{"compound": "(101)-oriented alpha-cristobalite SiO2 with 4.9 Q3 Si-OH surface sites per nm²", "system": "band of the bend of OH bonded to Si (mixed with the Si-O stretch of OH bonded to Si; one mode per cell) at the reacting site after the step O-H* + Hf(MeCp)2Me(OMe) → O-Hf(MeCp)2Me* + MeOH, 1.6 nm² cell", "method": "r2SCAN+rVV10", "remark": "the product may have lower forms", "fraction of the band's vibrational character from the assigned motion [%]": 51}
{"compound": "bare Mo(110)", "system": "band of the skeletal bend at CH bonded to two C and two Mo (mixed with the bend of CH bonded to two C and two Mo; the higher in wavenumber of 2 such; one mode per cell) at the reacting site before the step C5H5* + H* → CpH (earlier: CpH dissociates at a bond to H), 1.1 nm² cell", "method": "r2SCAN+rVV10", "fraction of the band's vibrational character from the assigned motion [%]": 43}